SiHCl₂ adsorbate on RuSi(110) in the CsCl structure, terminated by both Ru and Si, carrying 14.4 preadsorbed Si per nm², slab area 0.97 × 10⁻¹⁴ cm² per cell by rev-vdW-DF2 => shortest Si-Si bond length at the adsorbate/surface interface 2.35 Å, d(Cl–Si) in the adsorbate 2.08 Å, d(Si–H) in the adsorbate 1.49 Å